{"compound": "lanthanum(III) selenide", "space_group": "Fddd", "measured": "La2Se3 (I-43d): formation enthalpy = -933.5 kJ/mol", "method": "rVV10", "remark": "doubtful: it includes the strain energy of another functional's geometry", "formation energy [eV/atom]": -1.92}
{"compound": "In₆GaP₄As₃", "space_group": "R3m", "method": "LDA", "remark": "doubtful: it includes the strain energy of another functional's geometry", "formation energy [eV/atom]": -0.22}